DFT results

formula; space group; functional; result
orthorhombic CsScUS₅; Cmcm, orthorhombic; r2SCAN+rVV10; K_0 39 GPa
orthorhombic Nb₄Mn₂Si₅; Ibam, orthorhombic; r2SCAN; "Nb 4d projected DOS at the Fermi level (states/eV per Nb atom) 0.67; Mn 3d projected DOS at the Fermi level (states/eV per Mn atom) 0.53; Si 3p projected DOS at the Fermi level (states/eV per Si atom) 0.097"
orthorhombic GaAl₅; Cmmm, orthorhombic; r2SCAN; "imaginary dielectric function ε_2 (interband only) at 3 eV 6.9; imaginary dielectric function ε_2 (interband only) at 5 eV 1.3"
AmICl; Pnma; r2SCAN+rVV10; ΔH_f -2.15 eV/atom
Mn5Si; P4/mmm; r2SCAN; "distance between the nearest manganese and silicon atoms 2.47 Å; d_NN(Mn–Mn) 2.67 Å"
monoclinic ordered WSe₀.₅S₁.₅; Pm, monoclinic; r2SCAN+rVV10; "hole density-of-states effective mass 0.71 m0; hole effective density of states (Nv) at room temperature 1.5e+19 cm⁻³; valence-band separation E_v1 − E_v2 1.31 eV"
Zr2PdGa2; P4/mbm; r2SCAN; D(E_F) 0.42 per eV per atom
Y4BCl6; Pbam; r2SCAN+rVV10; average volume per atom 28.0 Å3/atom
tetragonal Sr₂MnAu₃Sb₄; P4̄m2, tetragonal; r2SCAN+rVV10; "distance between the nearest gold and antimony atoms 2.65 Å; distance between the nearest manganese and antimony atoms 2.79 Å; distance between the nearest strontium and gold atoms 3.55 Å"
orthorhombic Mg₂GaSi; Amm2, orthorhombic; r2SCAN; "distance between the nearest gallium and silicon atoms 2.46 Å; distance between the nearest magnesium and gallium atoms 2.70 Å; distance between the nearest magnesium and silicon atoms 2.70 Å"
Ba4Ir3Ag; Pm; r2SCAN; ΔH_f -0.21 eV/atom
orthorhombic La₈ScIn₂; Immm, orthorhombic; r2SCAN; "stiffness coefficient c44 12.2 GPa; stiffness coefficient c55 16.6 GPa; stiffness coefficient c66 23.4 GPa"
monoclinic LiPtF₅; C2/c, monoclinic; r2SCAN; "hole eff. mass (7° from bc-plane normal) 5.7 m0; m_h* along b 5.9 m0; m_h* (7° from c) 19 m0"
KLa2CuS4; Cmcm; r2SCAN+rVV10; "dE_g/dP -31.5 meV/GPa; calculated volume deformation potential of the band gap a_V 1.59 eV; calculated dE_g^dir/d ln V 1.40 eV; bulk modulus B 50.5 GPa"
triclinic LiSiH₆I; P1, triclinic; r2SCAN+rVV10; "d_NN(H–H) 0.75 Å; distance between the nearest silicon and hydrogen atoms 1.48 Å; distance between the nearest lithium and hydrogen atoms 2.11 Å; distance between the nearest lithium and iodine atoms 2.69 Å"
tetragonal Tl₃Zn₂Cl₂F₅; I4/mmm, tetragonal; r2SCAN+rVV10; ab-plane hole mass 0.42 m0
BaGa4Al3; P4/mmm; r2SCAN; average volume per atom 21.6 Å3/atom
cubic Co₂₁Ga₂B₆; Fm3̄m, cubic; r2SCAN; "stiffness coefficient c11 321 GPa; stiffness coefficient c12 196 GPa; stiffness coefficient c44 111 GPa"
Pd3AuBi; P21/m; r2SCAN; "real dielectric function ε_1(633 nm) -6.8; ε_2 at 633 nm 20"
trigonal Pu₂AsI₂; P3̄m1, trigonal; r2SCAN+rVV10; "Pu-site μ_spin magnitude (incl. SOC) 4.82 μ_B; net spin magnetisation including spin-orbit coupling 10.69 μB per formula unit"
orthorhombic Hf₂TiNi₃; Pmmn, orthorhombic; r2SCAN; "imaginary dielectric function ε_2 (interband only) at 0.5 eV 65; imaginary dielectric function ε_2 (interband only) at 0.75 eV 49; imaginary dielectric function ε_2 (interband only) at 1 eV 37; imaginary dielectric function ε_2 (interband only) at 1.25 eV 29; imaginary dielectric function ε_2 (interband only) at 1.5 eV 26; imaginary dielectric function ε_2 (interband only) at 2 eV 19"
hexagonal GdPdZn; P6̄2m, hexagonal; r2SCAN; average volume per atom 19.9 Å3/atom
Pd3CuAg2; P-3m1; r2SCAN; "shear elastic modulus 51.5 GPa; Young's modulus 139 GPa; Poisson ratio 0.35; crystallographic density D_x 11 g/cc; bulk modulus B 151 GPa; A^U 1.1"
monoclinic Zr₄ZnIn; C2/m, monoclinic; r2SCAN; "real dielectric function ε_1(633 nm) 0.83; ε_2 at 633 nm 20"